Calculations on a nickel (111)/cobalt(II) fluoride (110) stack with r2SCAN+rVV10 (remark: this method failed a lab check: work of separation) yield an interface separation energy of 0.98 J/m2.